Computed values

* As<sub>7</sub>Ga<sub>5</sub>In<sub>2</sub> (space group P1, triclinic), (100)-plane biaxial strain: +2.4%: PET-MAD-S 1.6 (machine-learned potential) total energy per atom referenced to zero strain 10.79 meV/atom, average in-plane stress (tensile positive) 2.811 GPa
* VPtS4 (space group C2/m, no. 12), constrained to the VPtSe4 lattice: PBE+D3(BJ) avg. NN distance r<sub>NN</sub> 2.422 Å, mean distance between the sulfur site and the 3 closest atoms 2.426 Å